Within r2SCAN+U, CuCo2Fe3P6O24 in P1 is found to have a mean Bader charge on copper atoms of 1.59 e, a mean Bader charge on cobalt atoms of 1.76 e, a mean Bader charge on iron atoms of 2.06 e, a mean Bader charge on phosphorus atoms of 3.90 e and a mean Bader charge on oxygen atoms of -1.44 e.
Within DFT (r2SCAN), CuNiScY in F-43m is found to have a mean Bader charge on yttrium atoms of 1.51 e, a mean Bader charge on scandium atoms of 1.46 e, a mean Bader charge on nickel atoms of -1.62 e and a mean Bader charge on copper atoms of -1.36 e.
Ga3Co in Cmcm was studied in DFT (r2SCAN), where its D(E_F) equals 0.20 per eV per atom.
BaFeAs2O8 in C2/m was studied in r2SCAN+U, where its mean Fe spin magnetic moment including the spin polarization it induces equals 4 μ_B.
Cu5Si2Te7 in C2 was studied in r2SCAN+rVV10, where its calculated E_gap equals 0.00 eV.
Within DFT (r2SCAN), CuNi9Si2 in P4/mmm is found to have a Cu magnetic moment of 0.04 μ_B.
Within r2SCAN+U, IrCrAlO6 in P4_2nm is found to have an in-plane electron effective mass m*_ab of 2.9 m₀ and an effective electron mass in the c direction of 3.2 m₀.
Within r2SCAN+U, Ti4Ce3LaO12 in Pm is found to have a mean Bader charge on lanthanum atoms of 2.12 e, a mean Bader charge on cerium atoms of 2.10 e, a mean Bader charge on titanium atoms of 2.05 e and a mean Bader charge on oxygen atoms of -1.38 e.
Within r2SCAN+rVV10, BiBaK in P6_3/mmc is found to have a shear modulus of elasticity of 13.7 GPa, an elastic modulus (E) of 34.5 GPa, a Poisson's ratio of 0.25, a crystallographic density D_x of 5.34 g/cc, a bulk modulus −V(∂P/∂V) of 23.3 GPa and a universal anisotropy index A^U of 0.49.
Within hybrid DFT (HSE06), Sc3TeS in P2_1/m is found to have a calculated E_gap of 0.00 eV.
C18H12F4 in P-1 was studied in r2SCAN+rVV10, where its stiffness coefficient c11 equals 21.6 GPa, its stiffness coefficient c12 equals 16.1 GPa, its stiffness coefficient c13 equals 8.3 GPa, its stiffness coefficient c22 equals 29.6 GPa, its stiffness coefficient c23 equals 10.5 GPa and its stiffness coefficient c33 equals 15.4 GPa.
Within r2SCAN+U, Fe4ZnF12 in C2/m is found to have a cell volume per atom of 13.2 Å3/atom.